crystal, space group, system, theory, remark, result, experimental value
HfSSe, -, two-dimensional (2D) nanosheet, GGA-PBE, doubtful, IP 5.80 eV, -
Li₄CoCuIn₂, R3m, +1.5% isotropic strain within the (112̄0) plane, LDA, -, net spin moment 0.00 μ_B/atom, -
AuCuF₂, R3m, under 1.5 GPa pressure, GGA-PBE, -, atomic volume 13.7 Å^3/atom, -
Al2NP, R3m, +0.5% uniaxial strain along [1-100], GGA-PBEsol, without LO-TO splitting, highest phonon wavenumber at q = 0 (without LO–TO splitting) 640 1/cm, -
fluorite TiO2, Fm-3m, -, Buckingham (force field), -, total-energy difference E − E_P42/nmc 28.08 meV atom⁻¹, -
cubic perovskite PbTiO₃, -, -, GGA-PBE, -, formation energy per atom -2.31 eV atom⁻¹, "PbTiO3 (macedonite, P4mm): formation enthalpy -1198.7 kJ/mol (298.15 K)"
Li₂GaAlO₄, C2/m, -3% isotropic strain within the (010) plane, PET-OMAD-S+D3(BJ) (machine-learned potential), -, E_strain 15.96 meV atom⁻¹; mean biaxial stress (tension positive) -11.00 GPa, -
BAlN₂, Cm, -, GGA-PBEsol, -, minimum Al–neighbor distance d_min 1.803 Å, -